At the DFT (PBEsol) level, La3V2O7 [I4/mmm] (remark: not the ground state) shows an average DOS within approximately ±0.4 eV of the Fermi level of 0.534 states/eV per atom and a spin polarisation of the electronic states near the Fermi level of 25.07 %.